RuAuNi4Si6 (Pmm2)
functional: SevenNet-l3i5 (machine-learned potential)
bulk modulus: 155 GPa